Calculated properties

According to r2SCAN+rVV10, Cr₂PSe₆ (#162) has a net magnetization of 0.00 Bohr magnetons per atom. At the r²SCAN level, Pt₃Ni₄V (#139) shows a ΔEf of -0.22 eV/atom. At the r2SCAN+U+rVV10 shifted to the HSE06 gap level, VNaRb₂I₆ (#12) shows a static refractive index n(0) of 2.01, a high-frequency dielectric constant of 4.04, an index of refraction at 589 nm of 2.38, a birefringence Δn at long wavelengths of 0.148, a Δn at 589 nm of 0.758 and a photon energy hν at the 1 per micron onset of direct absorption of 1.98 eV. According to r2SCAN+rVV10, AgBSe2 (P21) has an effective mass of electrons of 0.75 m0. At the r2SCAN+U level, Sn₂CoO₅ (#63) shows a slope of Eg versus pressure of 20.8 meV/GPa, a calculated V(dE_g/dV) of -3.35 eV, a calculated logarithmic volume derivative of the minimum direct bandgap of -3.87 eV, a d ln M/d ln V of 0.03 and a bulk modulus of elasticity of 162 GPa. At the r²SCAN level, Ga₄Pt₄Sc₃ (#71) shows an average volume per atom of 17.5 A^3/atom. According to r²SCAN, Ga₆MgLa (#25) has an avg. Bader charge (La) of 1.38 e, an avg. Bader charge (Mg) of 1.56 e and an avg. Bader charge (Ga) of -0.49 e. At the r2SCAN+rVV10 level, CH₄N₆ (#14) shows an avg. Bader charge (C) of 1.65 e, an avg. Bader charge (H) of 0.47 e and an avg. Bader charge (N) of -0.59 e.